DFT results

r2SCAN gives a random alloy of Zn0.933Sn0.067O (space group P63mc) (remark: The cell didn't keep the structure that is given, since its atoms moved up to 1.1 Å from their sites, so its values are those of a distorted form; The semilocal gap was 0.29 eV narrower at other k-points than at the end members' valleys, so the gap is too wide by about that) a ΔE_f of -1.57 eV per atom.
r2SCAN+rVV10 predicts that V3O2Te4 (space group C2/m) has a layer height h from lowest to highest nucleus of 3.66 angstrom, a centre-to-centre layer separation in the crystal of 6.88 angstrom and a distance of closest approach between atoms of different layers of 3.90 angstrom.
r2SCAN with HSE06 band edges predicts that a missing Y atom in YSc3O6 (space group #206) (growth conditions most conducive to defect formation) has a formation energy ΔE_f with the Fermi level at the center of the bandgap of 2.25 eV.
r2SCAN+rVV10 gives a random alloy of AgIn(Se0.25S0.75)2 (space group #122) a ΔE_mix of 1.8 meV atom⁻¹, an interaction parameter Ω of 0.020 eV per shared site, a ρ of 5.15 g/cc and a volume expansion relative to Vegard's rule of -0.2 %.
HSE06 predicts that monoclinic LaTaO4 (0 1 2) (space group #14) (terminated by O over 2 O, from the bulk band edges) has an ionisation energy of 7.67 eV.
r2SCAN+rVV10 with HSE06 band edges predicts that Al incorporated on the Ge sublattice in TlLaGeSe4 (space group #61) has a charge-state transition level (+/0) referenced to the VBM of 0.02 eV, a charge-state transition level (+/0) under the CBM of 1.97 eV, a charge-state transition level (0/−) referenced to the VBM of 0.21 eV and a charge-state transition level (0/−) under the CBM of 1.78 eV.
r2SCAN+rVV10 predicts that BiGeTe3 (space group #11) has an exfoliation energy of 21.9 meV/Å^2, an exfoliation energy per atom of 66 meV atom⁻¹, an E_exf (lower-energy stacking) of 22.6 meV/Å^2, a N(E_F) of the monolayer of 0.34 per eV per atom and a work function of the layer of 5.15 eV.
r2SCAN gives a neutral Ag vacancy in Ag2CO3 (space group P21/m) (Ag-rich) an energy of formation of 0.46 eV.